Q: What does DFT (r2SCAN) give for CdCr2SnO6 [R3]?
A: The computed maximum gap around the Fermi energy is 1.979 eV and the computed HOMO-LUMO gap is 1.979 eV.

Q: What does DFT-LDA give for a 2D sheet of Ga2SeS?
A: The computed maximum gap around the Fermi energy is 2.019 eV and the computed HOMO-LUMO gap is 2.019 eV.

Q: What does DFT (r2SCAN) give for substitutional Sn on the In site (SnIn) (site 1 of 2) in In3Ga2P2Sb3 [C2] (substituted fraction x = 1/9)?
A: The computed maximum gap around the Fermi energy is 0.333 eV and the computed HOMO-LUMO gap is 0.000 eV.

Task: estimate the hybrid DFT (HSE06) result for a neutral S self-interstitial (S_i) in MgGd3AlS7 [P6_3] (supercell of 24 atoms).
Answer: computed maximum gap around the Fermi energy 2.545 eV, computed HOMO-LUMO gap 2.545 eV, net spin magnetisation per cell 42 μ_B and max. atomic spin moment m_s 7.017 μ_B

Q: What does WC give for the neutral O vacancy (Vac_O) (site 8 of 12) in V5O12 [P1] (supercell of 34 atoms) (remark: doubtful)?
A: The computed maximum gap around the Fermi energy is 1.509 eV.

Task: estimate the SCAN+rVV10 result for HfNiGe [F-43m].
Answer: computed maximum gap around the Fermi energy 0.672 eV and computed HOMO-LUMO gap 0.672 eV

Task: estimate the DD-r2SCANH result for neutral antisite S on the Mg sublattice (SMg) in MgZn2SSe2 [I-4m2] (supercell of 54 atoms).
Answer: computed maximum gap around the Fermi energy 2.499 eV and computed HOMO-LUMO gap 2.499 eV

Task: estimate the HSE06+D3(BJ) result for substitutional Cl on the Te site (ClTe) in YSiTe3 [P-31m] (substituted fraction x = 1/18).
Answer: computed maximum gap around the Fermi energy 1.289 eV and computed HOMO-LUMO gap 0.000 eV

Task: estimate the HSE06+D3(BJ) result for substitutional Sb on the Si site (SbSi) in silicon disulfide [P2_1/c] (substituted fraction x = 1/12).
Answer: computed maximum gap around the Fermi energy 1.738 eV, computed HOMO-LUMO gap 1.120 eV, net spin magnetisation per cell 1 μ_B and max. atomic spin moment m_s 0.205 μ_B

Q: What does AK13 give for P substituting for N (next to 4 Al and 2 In) in Sc2InAl3N6 [Pmm2] (1 in 24)?
A: The computed maximum gap around the Fermi energy is 1.624 eV and the computed HOMO-LUMO gap is 1.624 eV.

Task: estimate the DSH result for In3Al2P3Sb2 [Cm].
Answer: computed maximum gap around the Fermi energy 1.275 eV and computed HOMO-LUMO gap 1.275 eV

Q: What does hybrid DFT (HSE06) give for substitutional Ga on the As site (GaAs) in Sb2AsS2 [C2/m] (substituted fraction x = 1/6)?
A: The computed maximum gap around the Fermi energy is 0.962 eV and the computed HOMO-LUMO gap is 0.962 eV.